Simulation summary

compound; case; method; remark; back-bond strength as mean ICOHP before modification, Al–N bonds that stay intact at surface Al bonding to 1 added Br [eV]; ICOHP_avg,after of retained Al–N back bonds for surface Al coordinated by 1 added Br [eV]
initially clean AlN(10-10) with 1.1 adsorbed HBr molecules per nm²; A = 0.93 nm² per surface cell; r2SCAN+rVV10; from a provisional projection; -6.41; -5.30